{"formula": "Nb4Ti2ZrHfGe4", "sg": "Amm2", "case": "under uniaxial strain of +2% in the [100] direction, other dimensions fixed", "xc": "vdW-DF2", "near-Fermi-level density of states (DOS, window half-width ≈ 0.4 eV) [states/eV per atom]": 0.602}
{"formula": "Ti12CO3N2", "sg": "Cmm2", "case": "10 GPa", "xc": "LDA", "near-Fermi-level density of states (DOS, window half-width ≈ 0.4 eV) [states/eV per atom]": 0.534}
{"formula": "FeCoSi", "sg": "Pnma", "case": "+2.4% biaxial strain in the (010) plane, other dimensions held", "xc": "HISS", "near-Fermi-level density of states (DOS, window half-width ≈ 0.4 eV) [states/eV per atom]": 0.295, "spin polarization near EF [%]": -36.40, "maximum spin magnetic moment on a single atom [μB]": 2.921}
{"formula": "Au3PtKC6N6", "sg": "P312", "xc": "LDA", "remark": "doubtful: a missing or small moment may come from starting with too little spin, or none", "near-Fermi-level density of states (DOS, window half-width ≈ 0.4 eV) [states/eV per atom]": 0.334}